First-principles data

[r2SCAN] bcc Mo(110) / 4 atomic planes of CsCl-type NiAl(110) / bcc Mo(110) junction, listed from the bottom up, matched at 6:4:6 surface cells, strained by up to 3.1%, each crystal's close-packed rows turned from the last one's by 16° then 16° (remark: this method missed its lab check; an idealized interface): Wad between the NiAl and the upper Mo = 3.71 J/m2
[r2SCAN] stack of N-terminated rock-salt TaN(111) (bottom) and fcc Ir(111) (top), listed from the bottom up, matched at 3:4 surface cells, strained by up to 0.5%, each crystal's close-packed rows turned from the last one's by 30° (remark: this method missed its lab check; an idealized interface; a layer is distorted or partly rebuilt; counted to the lower form of the bare face): W_adh for TaN (bottom)/Ir (top) = 3.54 J/m2